DFT results

SnVNb$_{14}$ [P4/mmm], Ta$_{Nb}$ center (site 3 of 5), site fraction 1/28 by optB88-vdW (remark: doubtful: it includes the strain energy of another functional's geometry) → substitution energy 0.0 eV
Zn$_{5}$MgSeTe$_{5}$ [P3m1], Au$_{Mg}$ center, site fraction 1/4 by DFT (r2SCAN) → substitution energy 3.4 eV
scheelite-type calcium molybdenum oxide, S$_{O}$ center, site fraction 1/16 by hybrid DFT (HSE06) → substitution energy 3.5 eV
ordered In$_{0.5}$Al$_{1.5}$BAs$_{3}$ [P1], Ga$_{Al}$ center (site 2 of 3), site fraction 1/6 by MACE-MPA-0 (machine-learned potential) → substitution energy 0.2 eV
Pb$_{3}$InZr$_{5}$ [P6$_{3}$/mcm], Sn$_{In}$ center, site fraction 1/4 by DFT (LDA) (remark: doubtful: it includes the strain energy of another functional's geometry) → substitution energy -0.5 eV
baddeleyite (zirconium(IV) oxide), Mn$_{Zr}$ center, site fraction 1/8 by DFT (r2SCAN) → substitution energy 6.2 eV
SnCdAg$_{2}$SSe$_{3}$ [Cm], Te$_{Se}$ center (site 2 of 2), site fraction 1/12 by DFT (PBEsol) → substitution energy 0.4 eV
Pd$_{20}$Te$_{7}$ [R$\bar{3}$], Au$_{Pd}$ center (site 3 of 4), site fraction 1/20 by r²SCAN+SOC (remark: doubtful: it includes the strain energy of another functional's geometry) → substitution energy 0.6 eV
face-centered cubic Ir, substitutional Er dopant, 1 out of 27 by PET-OMat-S (machine-learned potential) → substitution energy -0.6 eV
TiNbCo5Al [P4/mmm], V substituting for Ti, 1 in 4 by DFT (r2SCAN) → substitution energy 0.8 eV
LaPd6Bi [P4/mmm], Sn substituting for Bi, 1 in 4 by DFT (r2SCAN) → substitution energy -1.0 eV
ordered YSc$_{0.5}$Al$_{0.5}$N$_{2}$ [C2/m], Hf$_{Y}$ center, site fraction 1/8 by DFT (PBEsol) → substitution energy -0.9 eV
HgCu$_{2}$SiS$_{3}$Te [Cm], Ge$_{Si}$ center, site fraction 1/4 by r²SCAN+D3(BJ) (remark: doubtful: it includes the strain energy of another functional's geometry) → substitution energy 0.7 eV
AlGa$_{2}$In$_{3}$As$_{6}$ [P2], Mg$_{In}$ center (site 2 of 2), site fraction 1/6 by DFT (PBEsol) → substitution energy 0.1 eV
RhLi$_{2}$K$_{2}$O$_{4}$ [C2/m], Se$_{O}$ center (3-fold site), site fraction 1/16 by r²SCAN+D3(BJ) (remark: doubtful: it includes the strain energy of another functional's geometry) → substitution energy 2.9 eV
Cu2ZnSnS4 [I-42m], Ru substituting for Zn, 1 in 5 by r²SCAN+rVV10 → substitution energy 2.8 eV
PtRh$_{2}$Mg [P4/mmm], Cu$_{Rh}$ center, site fraction 1/16 by DFT (PBEsol) → substitution energy 0.2 eV
GaIn$_{5}$P$_{5}$As [P3m1], Ge$_{P}$ center (site 4 of 5), site fraction 1/20 by MACE-MPA-0 (machine-learned potential) → substitution energy 0.9 eV
wurtzite magnesium telluride, Fe$_{Mg}$ center, site fraction 1/24 by SevenNet-0 (machine-learned potential) → substitution energy 2.4 eV
Sn$_{2}$Sr$_{3}$O$_{7}$ [Cmcm], Au$_{Sn}$ center, site fraction 1/4 by r²SCAN+D3(BJ) (remark: doubtful: the cell's symmetry or starting geometry may have kept it from a lower structure) → substitution energy 6.7 eV
Sn5BiSb4 [Fmmm], As substituting for Sn (next to 1 Bi and 5 Sb), 1 in 15 by DFT (PBEsol) → substitution energy 0.3 eV
tetragonal scheelite bismuth vanadium tetraoxide, As$_{Bi}$ center, site fraction 1/4 by OFR2 (remark: doubtful: it includes the strain energy of another functional's geometry) → substitution energy 1.8 eV
Zr$_{3}$O [P6$_{3}$22], Cl$_{O}$ center, site fraction 1/6 by DFT (r2SCAN) → substitution energy 4.4 eV
CuCs$_{5}$O$_{2}$Te [P4/mmm], Cd$_{Cu}$ center, site fraction 1/4 by hybrid DFT (HSE06) (remark: doubtful: it includes the strain energy of another functional's geometry) → substitution energy 1.4 eV